Calculated properties

HSE12 gives the (110) surface of Ta2Pd (Fmmm) (13.8 Å film) (remark: doubtful: it includes the strain energy of another functional's geometry) a surface energy per unit area of 2.6 J/m^2.
DFT-LDA predicts that the (010) surface of Sc6Se2S3 (C2/m) (16.4 Å film) (remark: doubtful: it includes the strain energy of another functional's geometry) has a surface energy per unit area of 1.3 J/m^2.
r2SCAN+SOC predicts that strontium gold zinc silicide (SrAuZnSi2) (I-4m2) (remark: doubtful: it includes the strain energy of another functional's geometry) has an enthalpy of formation of -0.5 eV/atom.
r2SCAN meta-GGA predicts that a Cr-for-Cu substitution (4-fold site) in α-copper(II) orthovanadate (substituted fraction x = 1/6) (remark: doubtful: the moment doesn't fit the electron count, so bands are partly filled on this k-mesh) has a net μ_spin per cell of 8.755 μ_B and a largest local spin magnetic moment μ_spin of 3.072 μ_B.
r2SCAN meta-GGA predicts that a zinc telluride(10-10) slab (P63mc) (d_slab = 3.7 Å) has an electron affinity of 3.3 eV. As measured, ZnTe (cubic, F-43m) has an electron affinity of 3.53 eV (298 K).
GGA-PBEsol predicts that a CsHgFCl2(010) slab (P21/m) (d_slab = 11.2 Å) has an average nearest-neighbor distance of 2.411 Å, a slab thickness between the outermost nuclei of 9.267 Å and a shortest nearest-neighbor distance of 2.067 Å.
HSE06+D3(BJ) gives a Se-for-S substitution in BSF (P21/m) (substituted fraction x = 1/16) a computed widest gap in the density of states around E_F of 3.921 eV and a computed HOMO-LUMO gap of 3.921 eV.
GGA-PBEsol predicts that Ga substituting for In (site 3 of 5) in In5Al2P7 (P1) (1 in 10) has a computed widest gap in the density of states around E_F of 1.247 eV and a computed HOMO-LUMO gap of 1.247 eV.
r2SCAN meta-GGA gives a Zn3SSeTe(100) slab (Imm2) (d_slab = 4.0 Å) an electron affinity of 3.1 eV.
HSE06+D3 gives ordered Hf0.8Zr0.2S1.6Te0.4 (C2/m) a cell length a of 22.34 Å, a cell length b of 3.698 Å, a c-axis lattice parameter of 9.370 Å, a crystal density of 5.765 g/cm3, an average nearest-neighbor distance of 2.563 Å and a β (conventional cell) of 101.5 degrees.
r2SCAN meta-GGA predicts that neutral antisite Mo on the Ti sublattice in titanium molybdenum tantalum silicide (TiMo2TaSi4) (Pmm2) (32-atom host supercell, chemical potentials taken from the elemental phases) has a defect formation energy of 1.0 eV.
GGA-PBEsol predicts that a (110) slab of Hf-V-Zn compound Hf2VZn (P4/mmm) (d_slab = 16.2 Å) (remark: doubtful) has a surface energy per unit area of 2.0 J/m^2.
r2SCAN meta-GGA predicts that a neutral Se interstitial in Cs2MnSe2 (Ibam) (30-atom cell, from the pure elements) (remark: not the ground state) has a defect formation energy of 0.4 eV.
r2SCAN meta-GGA predicts that a thortveitite-type calcium pyroarsenate(110) slab (d_slab = 11.1 Å) (remark: doubtful: the cells may differ in a second way, such as a distortion that only some of them made, so their differences needn't come from the stated change) has a surface energy per unit area of 0.6 J/m^2.
PET-MAD-S 1.6 (machine-learned potential) predicts that Na substituting for Mg in MgAuBiTe3 (P21/m) (1 in 4) has a substitution energy E_sub of -0.1 eV.
HSE06 hybrid DFT predicts that neutral antisite B on the As sublattice in Nb5B2As (Fmmm) (32-atom host supercell, chemical potentials taken from the elemental phases) (remark: doubtful: it includes the strain energy of another functional's geometry) has a defect formation energy of 1.8 eV.